Simulation summary

tetragonal ordered Mg₀.₂Cd₀.₈S [I4̄] was studied in DFT-r2SCAN, where its a equals 9.220 Å, its cell length c equals 5.834 Å, its volumetric mass density equals 4.247 g/cc and its average nearest-neighbor distance ⟨d_NN⟩ equals 2.496 Å.